{"compound": "AlInBeTe4", "space_group": "I-4", "system": "(1 0 2)-oriented surface, against: ZnTe", "method": "r2SCAN+rVV10", "depth of the valence band maximum below the vacuum level in semilocal DFT [eV]": 5.67, "E_vac − E_CBM (semilocal DFT) [eV]": 4.32}
{"compound": "Sc4O4Se3", "space_group": "Amm2", "system": "(1 0 0)-oriented surface", "method": "r2SCAN+rVV10", "E_vac − E_CBM (semilocal DFT) [eV]": 4.19, "depth of the valence band maximum below the vacuum level in semilocal DFT [eV]": 5.08}
{"compound": "Ti7ZrN8", "space_group": "Fm-3m", "method": "DFT-r2SCAN", "crystal density [g/cm3]": 5.68, "formation energy ΔEcp relative to the most competing phases [meV/atom]": 33, "E_coh per atom [eV per atom]": 6.71, "Fermi-level density of states [per eV per atom]": 0.43}
{"compound": "Sc6SbS4", "space_group": "Cmcm", "system": "(1 3 0)-oriented surface", "method": "DFT-r2SCAN", "adsorption energy of the undissociated H2 molecule with the r²SCAN meta-GGA [eV]": -0.21}